| Compound | System | Theory | Remark | Result |
|---|---|---|---|---|
| short-circuited W(110)/Pca2_1-Hf0.5Zr0.5O2(001)/W(110) heterostructure | 8 cation planes thick, ordered alloy, bcc W strained to fit the film, single domain, polarization counted from cubic fluorite, with Si in place of all the outermost cations at its top interface, polarized toward the top interface | PBEsol on r²SCAN+rVV10 geometries | the same calculation in HSE06 missed its lab check | EC − EF at the interface that the polarisation points away from 1.29 eV; n-type SBH (polarization into the interface) 1.02 eV; φBp at the interface where P points from the electrode into the film 2.76 eV; Schottky barrier for holes ΦBp (P toward the contact) 3.03 eV |
| amorphous 4:2:3 indium-gallium-zinc oxide | Zn atom (neighbours O at 1.98, 2.01, 2.03 and 2.05 Å; nearest metal Zn at 3.14 Å; 2.38 Å from the defect) at interstitial H (charge +1; as a hydroxyl; nearest metals Zn at 2.3 Å, Zn at 2.4 Å, Zn at 2.4 Å, In at 2.5 Å and Ga at 3.0 Å) | HSE06 ΔSCF on r²SCAN geometries | not checked against measurements; a learned potential made the glass; without the cell's charged background, about 0.2 eV higher per unit of positive charge | Zn 2p BE shift vs. mean Zn BE of the defect-free film 0.75 eV |